Computed values

harmonic transition-state theory on optB88-vdW//rev-vdW-DF2 predicts that the ALD surface step Ru(CO)5* + O* → Ru(CO)4* + CO2* on Ru(0001) with 5.0 nm⁻² of preadsorbed O (1.59 nm² surface supercell) (remark: the same calculation in rev-vdW-DF2 missed its lab check on clean surfaces' barriers; a ligand is bound by another atom than usual; an adsorbed state may be short-lived; the barrier may be far too high, as the path may not begin at the reactant's lowest pose; may be too fast, as any rise to the separated fragments isn't counted) has a log₁₀(k_1/s⁻¹), forward step, per site with θ = 1 for each adsorbed reactant, T = 200 °C of -9.9, a log₁₀(k_1/s⁻¹), forward step, per site with θ = 1 for each adsorbed reactant, T = 300 °C of -5.7 and a log₁₀(k_1/s⁻¹), forward step, per site with θ = 1 for each adsorbed reactant, T = 400 °C of -2.8.

harmonic transition-state theory on r2SCAN+rVV10//rev-vdW-DF2 predicts that BHCl2(ads) → BCl2(ads) + H(ads) on the Rh(100) surface (remark: the same calculation in rev-vdW-DF2 missed its lab check on barriers; the saddle is mainly another motion than the bond's breaking; further bonds break past the saddle) has a log₁₀ of the forward rate constant k_f (s⁻¹) at 200 °C of 12.7, a log₁₀ of the forward rate constant k_f (s⁻¹) at 300 °C of 12.7, a log₁₀ of the forward rate constant k_f (s⁻¹) at 400 °C of 12.7, a log10 of the backward rate constant in site⁻¹ s⁻¹ at 300 °C and unit coverages of 9.5 and a reactive sticking coefficient at 300 °C (log10) of 0.0.

harmonic transition-state theory on r2SCAN+rVV10//rev-vdW-DF2 gives MoOF4* → MoOF3* + F* on Mo(110) already carrying 14.3 × 10¹⁴ Zn adatoms/cm² (1.12 nm² surface supercell) (remark: the same calculation in rev-vdW-DF2 missed its lab check on clean surfaces' barriers; DFT didn't follow the whole path; may be too fast, as any rise to the separated fragments isn't counted) a log₁₀ of the forward rate constant k_f (s⁻¹) at 200 °C of 3.5, a log₁₀ of the forward rate constant k_f (s⁻¹) at 300 °C of 5.2, a log₁₀ of the forward rate constant k_f (s⁻¹) at 400 °C of 6.3 and a reactive sticking coefficient at 300 °C (log10) of 0.0.

harmonic transition-state theory on RPBE//rev-vdW-DF2 predicts that the ALD surface step N2H4* + F* → NH2NH* + HF* on Ir(211) with 12.8 nm⁻² of preadsorbed F (1.09 nm² surface supercell) (remark: the layer rearranges into a higher form than its reference, and a lower one may exist) has a log₁₀(k_1/s⁻¹), forward step, per site with θ = 1 for each adsorbed reactant, T = 200 °C of -2.5, a log₁₀(k_1/s⁻¹), forward step, per site with θ = 1 for each adsorbed reactant, T = 300 °C of 0.3 and a log₁₀(k_1/s⁻¹), forward step, per site with θ = 1 for each adsorbed reactant, T = 400 °C of 2.3.